At the ωB97M-V//ωB97X-D3(BJ) level, gaseous AsCl2(OiPr) (name: dichloro(isopropoxy)arsine) shows a Cl 3p share of the orbital emptied by vertical ionization of 51 %, a As 4p share of the orbital emptied by vertical ionization of 23 %, a As 4s share of the orbital emptied by vertical ionization of 15 %, a O 2p share of the orbital emptied by vertical ionization of 4 % and a root-mean-square radius of the orbital emptied by vertical ionization of 2.0 Å.